Simulation summary

## InGaS2 in I4/mcm
r2SCAN results
V/N: 22.9 A^3/atom

## intermetallic Ta4CoIr5Al6 in I-42m
PET-OMat-S (machine-learned potential) results
V/N: 15.2 A^3/atom

## cesium magnesium thallium fluoride (CsMgTlF4) in I4mm
SevenNet-l3i5+D3(BJ) (machine-learned potential) results
V/N: 18.0 A^3/atom

## La8As5S3 in R-3m
WC results
V/N: 27.3 A^3/atom